First-principles data

With DFT-r2SCAN, we obtain for Sc5ZrZn6 in Cmmm a closest Sc–Zn contact distance of 2.87 Å and a closest Zr–Zn contact distance of 2.89 Å.